First-principles data

- elementary step ZrI₃* → ZrI₂* + I* on D0₂₃-type ZrAl₃(110) with Al termination: harmonic transition-state theory on optB88-vdW//rev-vdW-DF2 (remark: the same calculation in rev-vdW-DF2 missed its lab check on barriers) log10 of the forward rate constant in s⁻¹ (200 °C) 10.0, log10 of the forward rate constant in s⁻¹ (300 °C) 10.3, log10 of the forward rate constant in s⁻¹ (400 °C) 10.6, log10 of the backward rate constant in s⁻¹ (300 °C, per site at unit coverages) 7.8
- amorphous Ga-Zn mixed oxide with a molar Ga-to-Zn ratio of 5:1, Ga atom (bonded to 5 O; to 4 O without the defect; 3.33 Å from the defect) at interstitial H (charge -1; as a hydroxyl; nearest metals Zn at 2.5 Å, Ga at 2.5 Å, Ga at 2.5 Å, Ga at 2.6 Å and Ga at 2.8 Å): DFT (r2SCAN) (remark: such values missed their lab check; a learned potential made the glass; metals trap two of the electrons; includes a lasting rearrangement of the glass) quadrupole coupling C_Q of ⁷¹Ga 8.6 MHz, field-gradient asymmetry η 0.49
- (001)Si/SiO₂ structure (model no. 3), O atom (bonded to 2 Si at 1.61 to 1.62 Å with an angle of 155°; 4.2 Å from the defect's centre; 0.3 Å into the amorphous SiO2 from the interface) at a Si vacancy with added 4 H (charge 0; 3.4 Å into the Si from the interface) in a stack: r2SCAN ΔSCF on HSE06 geometries (remark: atoms' shifts narrowly missed their lab check; one small model of the interface) core-level O 1s binding-energy shift (relative to the mean line inside the amorphous SiO2 without the defect) -0.96 eV
- hexagonal ZnO (space group No. 186), substitutional Na on the Zn site at a pure-edge threading dislocation (b = a), Burgers vector 1/3⟨11-20⟩, line along [0001], glide plane (1-100), core structure: 8 ring, one defect per 10.4 Å of line: DFT (r2SCAN) (remark: not checked against measurements) transition level above the bulk valence band (0/-1, at the core) 0.34 eV
- polar orthorhombic (Pca21) Hf0.5Zr0.5O2 with Sc on 12.5% of the cation sites and Mo on 6.25% of the cation sites, stress-free, one quasi-random Hf13Zr13Sc4Mo2O64 cell, uniform polarization reversal with the polar and spacer layers swapping roles: DFT (r2SCAN) (remark: not checked against measurements; another path to the same state is lower) switching barrier 36.5 meV per formula unit
- amorphous In-Ga-Zn oxide (In:Ga:Zn = 1:3:6), Zn atom (bonded to 5 O; 2.37 Å from the defect) at an O vacancy (charge +2; the missing O was bonded to 3 In and 1 Zn; nearest metals Zn at 2.4 Å, In at 2.4 Å, In at 2.5 Å, In at 2.7 Å and In at 2.9 Å): HSE06 on r2SCAN geometries (remark: such values missed their lab check; a learned potential made the glass; includes a lasting rearrangement of the glass) quadrupole coupling C_Q of ⁶⁷Zn 36.6 MHz
- cubic diamond (C), Vac(C)–Vac(C) pair, net spin 0 μB at charge +2 and 1 μB at charge +1: hybrid DFT (HSE06) (remark: such energies were too low in their lab check) vertical emission energy if radiative (electron capture at charge +2) 4.90 eV, vertical photoionization energy (electron release from charge +1) 5.11 eV, vertical emission energy if radiative (hole capture at charge +1) 0.18 eV, vertical photoionization energy (hole release from charge +2) 0.40 eV
- fluorinated (1̄11)-oriented surface of monoclinic-phase HfO₂ with fluorine at 18.3 atoms per square nanometre, one impact of a neutral 50 eV Xe atom, incident along the normal, on a line that passes 1.14 Å from F 1.0 Å above the top and 1.30 Å from Hf 0.5 Å below the top, slab at 0 K, at the moment of the greatest force on the projectile: DFT (r2SCAN) (remark: not checked against measurements; one trajectory, not a mean) potential energy (relative to the slab at rest and the projectile far away) 20.41 eV
- the reaction MoO2Br2* → MoO2Br* + Br* on Mo(110) precovered with 14.3 Al per nm², 1.12 nm² cell: harmonic transition-state theory on r2SCAN+rVV10//rev-vdW-DF2 (remark: the same calculation in rev-vdW-DF2 missed its lab check on clean surfaces' barriers; an adsorbed state may be short-lived; it may split as it lands; may be too fast, as any rise to the separated fragments isn't counted) log10 of the forward rate constant in s⁻¹ (200 °C) 5.9, log10 of the forward rate constant in s⁻¹ (300 °C) 7.1, log10 of the forward rate constant in s⁻¹ (400 °C) 7.9
- reaction IrF₆* + H* → IrF₅* + HF* on Ir(211) precovered with 5.5 H per nm², 1.09 nm² cell: r2SCAN+rVV10//rev-vdW-DF2 (remark: the same calculation in rev-vdW-DF2 missed its lab check on clean surfaces' barriers; only an estimate, as no saddle converged; it binds differently on the clean surface; the clean surface's value is doubtful) energy of the transition state less that on the clean surface, both relative to the gas 0.97 eV
- AlP (F-43m) with Se on 1.56% of the P sites (3.8×10²⁰ cm⁻³), periodic array of neutral dopants, at the undoped r2SCAN lattice, no spin-orbit coupling: DFT (r2SCAN) (remark: the same calculation in HSE06 missed its lab check) optical effective mass (undoped host with as many electrons in rigid bands) 0.387 m_e, unscreened plasma energy (undoped host with as many electrons in rigid bands) 1.16 eV
- Q³ α-cristobalite SiO₂(101) surface (4.9 SiOH nm⁻²), band of the O-C stretch of CH3 bonded to O (mixed with the Hf-O stretch of O bonded to C and Hf; the higher in wavenumber of 2 such; one mode per cell) at the reacting site after the step O-Hf(OMe)3* + H2S → O-Hf(OMe)2(SH)* + MeOH (earlier: Hf(OMe)4 monomer binds at O-H and loses OMe as MeOH), 1.6 nm² cell: r2SCAN+rVV10 (remark: the product may have lower forms) mean length of the stretching bonds 1.397 Å, Cartesian force constant between the bond's two atoms (along the bond) 23.0 eV/Å², share of the named motion in the band 76 %
- bare amorphous Al2O3, etch step *OH + *OH → *O + H2O(g) (H2O forming from OH and a neighbouring OH; once the site has reacted with 2 HF), at a site with one O that starts bonded to H at 0.97, Al at 1.86 and Al at 1.87 Å, whose 0.97 Å bond breaks, 1.11 nm² cell: RPBE//r2SCAN+rVV10 (remark: not checked against measurements; includes a rearrangement after desorption; one patch of a glass that a learned potential made) desorption energy of the gaseous product 0.48 eV
- amorphous oxide with a metal composition of In:Ga:Zn = 2:1:3, O atom (bonded to 1 In, 1 Ga and 2 Zn; to 1 In, 1 Ga and 1 Zn without the defect; 2.69 Å from the defect) at interstitial H (charge -1; as a hydroxyl; nearest metals Ga at 2.3 Å, Zn at 2.6 Å, Ga at 2.6 Å, In at 2.8 Å and In at 2.8 Å): DFT (r2SCAN) (remark: not checked against measurements; a learned potential made the glass; metals trap two of the electrons, and in HSE06 such forms are almost never as stable as charge +1; includes a lasting rearrangement of the glass; without the cell's charged background, about 0.2 eV higher per unit of positive charge; with the core hole its sign may differ) initial-state O 1s binding-energy shift (relative to its element's mean in the defect-free film) 0.21 eV, initial-state O 1s binding-energy shift (relative to the same atom without the defect) 0.58 eV
- AlN, Nᵢ, charge +3, Cs symmetry, local vibrational mode: the only one, mainly a stretch of N-N: DFT (r2SCAN) share of the mode's kinetic energy (on an N 1.13 Å from the defect's N) 0.52, share of the mode's kinetic energy (on the defect's N) 0.48, angle of the motion from the c axis (for the defect's N) 59 degrees
- amorphous oxide with a metal composition of In:Ga:Zn = 3:1:1, Zn atom (bonded to 4 O; 3.43 Å from the defect) at an O vacancy with one H 2.1 Å away (charge -1; as H on metal; the missing O was bonded to 1 In and 3 Zn; the metals nearest to the vacant site are Zn at 1.6 Å, Zn at 1.9 Å, In at 2.0 Å, Zn at 2.7 Å and Zn at 3.3 Å): LAK on r2SCAN geometries (remark: such values missed their lab check; a learned potential made the glass; it may ionize in a larger cell; metals trap two of the electrons, and in HSE06 such forms are almost never as stable as charge +1) quadrupole coupling C_Q of ⁶⁷Zn 46.2 MHz